## KNb2Fe4P4 (I4/mmm)
r2SCAN results
mass per unit volume: 5.50 g cm⁻³
energy above the lowest-energy combination of other phases: 60 meV/atom
crystal binding energy relative to isolated atoms: 4.76 eV per atom
total density of states (TDOS) at E<sub>F</sub>: 0.33 per eV per atom

## CoInIrS4 (P4122)
r²SCAN+rVV10 results
mass per unit volume: 6.24 g cm⁻³
energy above the lowest-energy combination of other phases: 7 meV/atom
crystal binding energy relative to isolated atoms: 4.53 eV per atom

## Cu<sub>5</sub>Si<sub>2</sub>S (Cmcm, no. 63)
r2SCAN results
mass per unit volume: 6.14 g cm⁻³
energy above the lowest-energy combination of other phases: 79 meV/atom
crystal binding energy relative to isolated atoms: 4.10 eV per atom
total density of states (TDOS) at E<sub>F</sub>: 0.23 per eV per atom

## SiP<sub>2</sub>ON<sub>4</sub> (P-3, no. 147), ISPIN = 1
r²SCAN+rVV10 results
mass per unit volume: 3.00 g cm⁻³
crystal binding energy relative to isolated atoms: 5.17 eV per atom

## Hf<sub>3</sub>Mg (P4/nmm, no. 129), ISPIN = 1
r2SCAN results
mass per unit volume: 10.45 g cm⁻³
crystal binding energy relative to isolated atoms: 5.15 eV per atom
total density of states (TDOS) at E<sub>F</sub>: 0.917 per eV per atom

## Mn<sub>5</sub>As<sub>4</sub> (Cmc2<sub>1</sub>, no. 36)
r2SCAN results
mass per unit volume: 6.13 g cm⁻³
crystal binding energy relative to isolated atoms: 3.48 eV per atom
total density of states (TDOS) at E<sub>F</sub>: 0.35 per eV per atom

## ZrMg<sub>2</sub>O<sub>3</sub> (I-4m2, no. 119)
r2SCAN results
mass per unit volume: 4.85 g cm⁻³
energy above the lowest-energy combination of other phases: 59 meV/atom
crystal binding energy relative to isolated atoms: 5.83 eV per atom
total density of states (TDOS) at E<sub>F</sub>: 0.11 per eV per atom

## Ta<sub>3</sub>ScN<sub>6</sub> (P2<sub>1</sub>/c, no. 14)
r2SCAN results
mass per unit volume: 10.99 g cm⁻³
crystal binding energy relative to isolated atoms: 6.97 eV per atom
total density of states (TDOS) at E<sub>F</sub>: 0.077 per eV per atom

## ScAsF<sub>8</sub> (P2<sub>1</sub>2<sub>1</sub>2<sub>1</sub>, no. 19)
r²SCAN+rVV10 results
mass per unit volume: 3.24 g cm⁻³
energy above the lowest-energy combination of other phases: -3 meV/atom
crystal binding energy relative to isolated atoms: 4.50 eV per atom

## MoTe3 (P-1), no spin
r²SCAN+rVV10 results
mass per unit volume: 6.92 g cm⁻³
crystal binding energy relative to isolated atoms: 3.59 eV per atom
total density of states (TDOS) at E<sub>F</sub>: 0.22 per eV per atom

## RuAl<sub>2</sub>O<sub>6</sub> (P4<sub>2</sub>/mnm, no. 136)
r2SCAN results
mass per unit volume: 4.91 g cm⁻³
energy above the lowest-energy combination of other phases: 50 meV/atom
crystal binding energy relative to isolated atoms: 5.59 eV per atom
total density of states (TDOS) at E<sub>F</sub>: 0.21 per eV per atom

## WSeF<sub>2</sub> (P3, no. 143)
r²SCAN+U+rVV10 results
mass per unit volume: 7.10 g cm⁻³
energy above the lowest-energy combination of other phases: 42 meV/atom